First-principles data

Q: What does GGA-PBE give for CeNi₂SiGe (I4mm, no. 107)?
A: The volume is 16 Å³ per atom.

Task: estimate the SevenNet-l3i5 (machine-learned potential) result for FeYAsS (P4/nmm, no. 129) (remark: doubtful: it relaxed to a cell whose proportions differ from the given one's by over 8%).
Answer: volume 18 Å³ per atom